Formula	Space group	Case	Functional	Remark	Overall energy of reaction per atom etched [eV]
bulk Y2O3	Ia-3	etch reaction 1/2 Y2O3(s) + 3 HCl(g) + 2 N2H4(g) → YCl3(N2H4)2(g) + 1.5 H2O(g)	rev-vdW-DF2//r²SCAN+rVV10	only r2SCAN+rVV10 has a lab check's verdict	-1.61
bulk MgF2 crystal	P42/mnm	etch reaction MgF2(s) + 2 CH3OH(g) → Mg(OCH3)2(g) + 2 HF(g)	r²SCAN+rVV10	-	5.72
bulk CuCl crystal	F-43m	etch reaction CuCl(s) + N2H4(g) → CuCl(N2H4)(g)	RPBE//r²SCAN+rVV10	only r2SCAN+rVV10 has a lab check's verdict	-0.25
bulk ScF3 crystal	Pm-3m	etch reaction ScF3(s) + 3 NH3(g) → Sc(NH2)3(g) + 3 HF(g)	RPBE//r²SCAN+rVV10	only r2SCAN+rVV10 has a lab check's verdict	6.58
hexacoordinate site on the (01-12) face of GaF3	-	reaction Ga* + 3 F* + 3 CH3OH(g) → Ga vacancy + Ga(OCH3)3(g) + 3 HF(g) at a top Ga atom (originally bonded to 6 F), periodic surface cell, 2.01 nm² in area	HSE06-D3(BJ)//r²SCAN+rVV10	r2SCAN+rVV10 missed its lab check on which materials etch	4.88
bulk SrF2 crystal	Fm-3m	etch reaction SrF2(s) + 2 C2H6(g) → Sr(C2H5)2(g) + 2 HF(g)	ωB97M-V//r²SCAN+rVV10	only r2SCAN+rVV10 has a lab check's verdict	10.40
(111) surface of CdF2	-	reaction Cd* + 2 F* + 2 Ga(NMe2)3(g) → Cd vacancy + Cd(NMe2)2(g) + 2 GaF(NMe2)2(g) at a top Cd atom (originally bonded to 7 F), periodic surface cell, 1.50 nm² in area	HSE06-D3(BJ)//r²SCAN+rVV10	r2SCAN+rVV10 missed its lab check on which materials etch	4.08
bulk LaF3 crystal	P-3c1	etch reaction LaF3(s) + 2 Hacnac(g) → LaF(acnac)2(g) + 2 HF(g) (acnac = 4-iminopent-2-en-2-olate)	rev-vdW-DF2//r²SCAN+rVV10	only r2SCAN+rVV10 has a lab check's verdict	4.22
bulk PdCl2 crystal	Pnnm	etch reaction PdCl2(s) + H2(g) → PdHCl(g) + HCl(g)	RPBE//r²SCAN+rVV10	only r2SCAN+rVV10 has a lab check's verdict	1.49
(001) surface of SnF4	-	reaction Sn* + 4 F* + 4 Zn(C2H5)2(g) → Sn vacancy + Sn(C2H5)4(g) + 4 ZnF(C2H5)(g) at a top Sn atom (originally bonded to 6 F), periodic surface cell, 1.65 nm² in area	r²SCAN+rVV10	this method missed its lab check on which materials etch	2.78
(10-10) surface of LaCl3	-	reaction La* + 3 Cl* + 2 HBr(g) → La vacancy + LaClBr2(g) + 2 HCl(g) at a top La atom (originally bonded to 8 Cl), periodic surface cell, 1.96 nm² in area	ωB97M-V//r²SCAN+rVV10	r2SCAN+rVV10 missed its lab check on which materials etch	5.33
F-covered monoclinic HfO2(-111), 18.3 F atoms/nm²	-	reaction Hf* + 4 F* + 2 PMe3(g) → Hf vacancy + HfF4(PMe3)2(g) at a top Hf atom (originally bonded to 6 F; already out on the surface, 6.3 Å from its lattice site), surface: rebuilt, cell area: 1.31 nm²	ωB97M-V//r²SCAN+rVV10	not checked against measurements; the surface has many rebuilt forms, and lower ones may exist; the surface is metastable, as it has a lower form	0.90
β-ZrF4(100) plus one ZrF4 formula unit	-	reaction Zr* + 4 F* + 3 CH3COOH(g) → ZrF(CH3COO)3(g) + 3 HF(g) at the added Zr atom (originally bonded to 6 F), periodic surface cell, 1.54 nm² in area	RPBE//r²SCAN+rVV10	r2SCAN+rVV10 missed its lab check on which materials etch	0.84
(10-14) surface of CoCl2 with one extra CoCl2 unit	-	reaction Co* + 2 Cl* + en(g) → CoCl2(en)(g) (en = ethylenediamine) at the added Co atom (originally bonded to 4 Cl), periodic surface cell, 1.49 nm² in area	rev-vdW-DF2//r²SCAN+rVV10	not checked against measurements; its electronic state is in doubt	-0.67
fluorinated rutile SnO2(110), with 9.3 F per nm²	-	reaction Sn* + 4 F* + 3 iPrOH(g) → Sn vacancy + SnF(OiPr)3(g) + 3 HF(g) at a top Sn atom (originally bonded to 5 O and 1 F), 1.29 nm² cell	ωB97M-V//r²SCAN+rVV10	r2SCAN+rVV10 missed its lab check on which materials etch; sensitive to the slab's thickness	6.57
(10-14) surface of MnCl2	-	reaction Mn* + 2 Cl* + 2 H(Me2amd)(g) → Mn vacancy + Mn(Me2amd)2(g) + 2 HCl(g) (Me2amd = N,N'-dimethylacetamidinate) at a top Mn atom (originally bonded to 5 Cl), periodic surface cell, 1.58 nm² in area	r²SCAN+rVV10	this method missed its lab check on which materials etch	3.86
(01-12) surface of InF3	-	reaction In* + 3 F* + 2 PEt3(g) → In vacancy + InF3(PEt3)2(g) at a top In atom (originally bonded to 6 F), periodic surface cell, 1.17 nm² in area	ωB97M-V//r²SCAN+rVV10	not checked against measurements	1.95
(100) surface of HfF4 with one extra HfF4 unit	-	reaction Hf* + 4 F* + 4 H2(g) → HfH4(g) + 4 HF(g) at the added Hf atom (originally bonded to 6 F), periodic surface cell, 1.52 nm² in area	RPBE//r²SCAN+rVV10	r2SCAN+rVV10 missed its lab check on which materials etch	8.81
HfF4(100)	-	reaction Hf* + 4 F* + DME(g) → Hf vacancy + HfF4(DME)(g) (DME = 1,2-dimethoxyethane) at a top Hf atom (originally bonded to 6 F), 1.52 nm² cell	rev-vdW-DF2//r²SCAN+rVV10	not checked against measurements	1.46
β-PbF2(111) slab	-	reaction Pb* + 2 F* + 2 HNMe2(g) → Pb vacancy + Pb(NMe2)2(g) + 2 HF(g) at a top Pb atom (originally bonded to 7 F), periodic surface cell, 1.35 nm² in area	ωB97M-V//r²SCAN+rVV10	r2SCAN+rVV10 missed its lab check on which materials etch; may include a rearrangement of the surface; the vacancy's form may be peculiar to r2SCAN+rVV10	4.69
α-AlF3(01-12) at its sixfold site	-	reaction Al* + 3 F* + 2 Htfac(g) → Al vacancy + AlF(tfac)2(g) + 2 HF(g) (tfac = trifluoroacetylacetonate) at a top Al atom (originally bonded to 6 F), 1.92 nm² cell	ωB97M-V//r²SCAN+rVV10	r2SCAN+rVV10 missed its lab check on which materials etch	4.37
CuI(110)	-	reaction Cu* + I* + CH4(g) → Cu vacancy + Cu(CH3)(g) + HI(g) at a top Cu atom (originally bonded to 3 I), 1.52 nm² cell	rev-vdW-DF2//r²SCAN+rVV10	r2SCAN+rVV10 missed its lab check on which materials etch; includes a rearrangement of the surface; the vacancy's form may be peculiar to r2SCAN+rVV10	4.81
bulk Al2O3 crystal	R-3c	etch reaction 1/2 Al2O3(s) + 3 HCl(g) + 2 THF(g) → AlCl3(THF)2(g) + 1.5 H2O(g)	RPBE//r²SCAN+rVV10	only r2SCAN+rVV10 has a lab check's verdict	-0.63